1. HfTiO4 [Pmn21]: DFT-PBE unit-cell parameter a 3.919 Å, b 6.249 Å, unit-cell edge length c 9.308 Å, crystal density 4.230 g cm⁻³, average nearest-neighbour interatomic distance 1.898 Å, minimum first-shell coordination distance d$_{min}$ of O 1.801 Å; vs lab value: HfTiO4 (Pbcn): density 7.21 g/cm³